First-principles data

compound	symmetry	functional	theoretical VBM–CBM gap [eV]
Al4PSb3	Pmm2	DFT (PBEsol)	0.5